Calculated properties

| crystal | system | method | remark | result |
|---|---|---|---|---|
| hydrogenated amorphous silicon carbide (SiC:H) with 42% H (modelled as Si40C44H60) | reaction Si-CH3 + H2O → Si-OH + CH4 of one molecule with one Si-CH3 bond, at one 1.88 Å bond picked for a low transition state, with the attacked Si bonded to 2 C and 2 Si, and the leaving C to 3 H and 1 Si at angles of 108°, 109° and 114° to the bond | r2SCAN+rVV10 | the glass is a bond-switching model | ZPE correction to the energy of the reactant complex (relative to the isolated molecule and pristine glass) 0.05 eV; ZPE of the transition state minus that of the free gas and the empty glass -0.05 eV; ΔZPE of reaction (free gas + empty glass → reacted glass + gas-phase by-product) 0.01 eV |
| amorphous SiO2 (densified) | reaction Si-O + H2O → Si-OH + H-O of one molecule with one Si-O bond, attack on Si bonded to 4 O, cleaving one typical 1.62 Å bond to O that bridges 2 Si at 137° | r2SCAN+rVV10 | the glass is a bond-switching model; other bonds change too | ZPE correction to the energy of the reactant complex (relative to the isolated molecule and pristine glass) 0.15 eV |
| porous organosilicate glass (SiCOH) with a CH3:Si ratio of 2:3 (Si27C18O45H54 model) | reaction Si-O + H2O → Si-OH + H-O of one molecule with one Si-O bond, one scissile bond of 1.61 Å selected for a low-lying transition state, with 4 O around the target Si and 2 Si around the leaving O, whose other bond is at 133° to it | r2SCAN+rVV10 | the glass is a bond-switching model | ZPE correction to the energy of the reactant complex (relative to the isolated molecule and pristine glass) 0.06 eV; ZPE of the transition state minus that of the free gas and the empty glass 0.00 eV; ΔZPE of reaction (vs. free molecule + bare glass) 0.10 eV |
| hydrogenated amorphous silicon carbonitride (a-SiCN:H, 39 at.% H, Si36N22C28H54 cell) | reaction Si-CH3 + HF → Si-F + CH4 of one molecule with one Si-CH3 bond, one bond selected for low E_product, r = 1.85 Å, θ(Si–C–X) = 108°/110°/114°, nearest neighbors of attacked Si: 2 N and 2 C, of leaving C: 3 H and 1 Si | r2SCAN+rVV10 | the glass is a bond-switching model | ZPE correction to the energy of the reactant complex (relative to the isolated molecule and pristine glass) 0.07 eV; ΔZPE of reaction (free gas + empty glass → reacted glass + gas-phase by-product) 0.01 eV |
| carbon-doped oxide (SiCOH) with one CH3 per Si (amorphous Si22C22O33H66 model) | reaction Si-CH3 + NH3 → Si-NH2 + CH4 of one molecule with one Si-CH3 bond, scission of one 1.84 Å bond chosen for its low-lying transition state, with 3 O and 1 C around the attacked silicon and 3 H and 1 Si around the leaving carbon, whose other bonds lie 111°, 111° and 112° from it | r2SCAN+rVV10 | the glass is a bond-switching model | ZPE correction to the energy of the reactant complex (relative to the isolated molecule and pristine glass) 0.06 eV; ZPE of the transition state minus that of the free gas and the empty glass -0.06 eV; ΔZPE of reaction (free gas + empty glass → reacted glass + gas-phase by-product) 0.01 eV |
| a-SiOCN (11 at.% H, Si40O40N18C10H14 supercell) | reaction Si-O + NH3 → Si-NH2 + H-O of one molecule with one Si-O bond, at a representative 1.63 Å Si–O bond, attacked Si coordinated by 1 O, 2 N and 1 C, leaving O by 2 Si, Si–O–Si angle 114° | r2SCAN+rVV10 | the glass is a bond-switching model | ZPE correction to the energy of the reactant complex (relative to the isolated molecule and pristine glass) 0.09 eV; ZPE of the transition state minus that of the free gas and the empty glass 0.01 eV; ΔZPE of reaction (vs. free molecule + bare glass) 0.11 eV |
| hydrogenated amorphous Si network (H12Si108) in which 10% of the atoms are H | reaction Si-Si + NH3 → Si-NH2 + H-Si of one molecule with one Si-Si bond, one site selected for a low TS, d(Si–Si) = 2.49 Å, neighbors: 4 Si (attacked atom), 4 Si (leaving atom), angles to the bond at the leaving atom = 82°, 111°, 132° | r2SCAN+rVV10 | a learned potential made the glass; some cells of the glass have a lower form | ZPE correction to the energy of the reactant complex (relative to the isolated molecule and pristine glass) 0.06 eV; ΔZPE of reaction (vs. free molecule + bare glass) -0.02 eV |
| a-SiBCN (8 at.% H, Si28B24N54C8H10 supercell) | reaction B-N + HF → B-F + H-N of one molecule with one B-N bond, at one 1.44 Å bond picked for a low transition state, with the attacked B bonded to 3 N, and the leaving N to 1 H, 1 B and 1 Si at angles of 116° and 118° to the bond | r2SCAN+rVV10 | the glass is a bond-switching model; this glass's gap and easiest reactions may be those of defects | ZPE correction to the energy of the reactant complex (relative to the isolated molecule and pristine glass) 0.06 eV |
| a-La2Si2O7 | reaction Si-O + H2O → Si-OH + H-O of one molecule with one Si-O bond, at a representative 1.64 Å Si–O bond, with the attacked Si coordinated by 4 O, and the leaving O by 1 Si and 2 La at 95° and 118° to that bond | r2SCAN+rVV10 | a learned potential made the glass; other bonds change too | ZPE correction to the energy of the reactant complex (relative to the isolated molecule and pristine glass) 0.13 eV; ΔZPE of reaction (vs. free molecule + bare glass) 0.08 eV |
| organosilicate glass (SiCOH) with one methyl group to three Si (modelled as Si30C10O55H30) | reaction Si-O + H2O → Si-OH + H-O of one molecule with one Si-O bond, at one 1.63 Å bond picked for a low product, with the attacked Si bonded to 3 O and 1 C, and the leaving O to 2 Si at an angle of 151° to the bond | r2SCAN+rVV10 | the glass is a bond-switching model | ZPE correction to the energy of the reactant complex (relative to the isolated molecule and pristine glass) 0.12 eV; ZPE of the transition state minus that of the free gas and the empty glass -0.01 eV; ΔZPE of reaction (vs. free molecule + bare glass) 0.10 eV |
| a-SiN:H with 20 at.% H (Si44N62H26 model) | reaction Si-N + H2O → Si-OH + H-N of one molecule with one Si-N bond, at one 1.79 Å bond picked for a low transition state and for a low product, with the attacked Si bonded to 1 H and 3 N, and the leaving N to 1 H and 2 Si at angles of 109° and 136° to the bond | r2SCAN+rVV10 | the glass is a bond-switching model; includes a lasting rearrangement of the glass | ZPE correction to the energy of the reactant complex (relative to the isolated molecule and pristine glass) 0.10 eV; ZPE of the transition state minus that of the free gas and the empty glass 0.03 eV; ΔZPE of reaction (vs. free molecule + bare glass) 0.15 eV |